First-principles data

crystal  space group  theory  result
rhombohedral NaCd4SbP2  R-3m  HSE06 hybrid DFT  calculated Eg^dir 0.26 eV; calculated band gap including spin-orbit coupling 0.00 eV
Co(BF4)2  C2/c  HSE06 hybrid DFT  calculated Eg^dir 5.50 eV